Calculated properties

We ran r2SCAN on Y3Li4SbS8 (R-3m) and found that its theoretical band gap with spin-orbit coupling is 1.88 eV.

When Ir9NiMn2 (P4/mmm) is calculated with r2SCAN, the theoretical band gap with spin-orbit coupling is 0.00 eV.

We ran r²SCAN+U on PaFe2BiO8 (I-4m2) and found that its theoretical band gap with spin-orbit coupling is 0.00 eV.

When Au2Cs3Br7 (I4/mmm) is calculated with HSE06, the theoretical band gap with spin-orbit coupling is 0.00 eV.

When K2YPaSe4 (P2/m) is calculated with r²SCAN+rVV10, the theoretical band gap with spin-orbit coupling is 0.00 eV.

We ran r²SCAN+rVV10 on MnAg2SbSe4 (Pmn21) and found that its theoretical band gap with spin-orbit coupling is 0.00 eV.

We ran r2SCAN on Zn3Au9Mg2 (C222) and found that its theoretical band gap with spin-orbit coupling is 0.00 eV.

We ran r2SCAN on PaYNa2S4 (P2/m) and found that its theoretical band gap with spin-orbit coupling is 0.00 eV.

When NbZr2HfN4 (P2/m) is calculated with r2SCAN, the theoretical band gap with spin-orbit coupling is 0.00 eV.

We ran r²SCAN+U on MoAmEu2O6 (P-1) and found that its theoretical band gap with spin-orbit coupling is 0.00 eV.

We ran r2SCAN on Sn4GaBa2 (P21/m) and found that its theoretical band gap with spin-orbit coupling is 0.00 eV.

When AuAsTe (P-1) is calculated with HSE06, the theoretical band gap with spin-orbit coupling is 0.00 eV.

We ran r2SCAN on La2Pd9Sn4 (P-3m1) and found that its theoretical band gap with spin-orbit coupling is 0.00 eV.

When Ca2Ni3IrP4 (P-4m2) is calculated with r2SCAN, the theoretical band gap with spin-orbit coupling is 0.00 eV.

When UAuSn (P63/mmc) is calculated with r2SCAN, the theoretical band gap with spin-orbit coupling is 0.00 eV. In the lab, UAuSn (P63/mmc) shows a band gap of 0 eV (CaIn2 type, metallic, no gap).

When ZrIrPdCu (Pmmm) is calculated with r2SCAN, the theoretical band gap with spin-orbit coupling is 0.00 eV.

When Pb3CuHf5 (P63/mcm) is calculated with r2SCAN, the theoretical band gap with spin-orbit coupling is 0.00 eV.

We ran r2SCAN on Mg8RuAu2 (Immm) and found that its theoretical band gap with spin-orbit coupling is 0.00 eV.

We ran r2SCAN on Ir3Gd2Ge5 (Ibam) and found that its theoretical band gap with spin-orbit coupling is 0.00 eV.

We ran r2SCAN on La2IrGa2 (C2/m) and found that its theoretical band gap with spin-orbit coupling is 0.00 eV.

When half-Heusler SnInLi is calculated with HSE06, the theoretical band gap with spin-orbit coupling is 0.00 eV.

When SrBi2Cu2O4Te2 (I4/mmm) is calculated with HSE06, the theoretical band gap with spin-orbit coupling is 0.00 eV.

We ran r2SCAN on Al2AuPd8 (C2/m) and found that its theoretical band gap with spin-orbit coupling is 0.00 eV.

We ran r2SCAN on SrAu6Zn3 (P21/c) and found that its theoretical band gap with spin-orbit coupling is 0.00 eV.